DFT results

We ran DD-RSH-CAM on β-Al2TiO5 (Cmcm) and found that its calculated excess of the least direct gap over the band gap by DD-RSH-CAM is 0.24 eV.